{"formula": "Pb4Se3S", "sg": "Pm-3m", "xc": "HSE", "computed band gap [eV]": 0.8}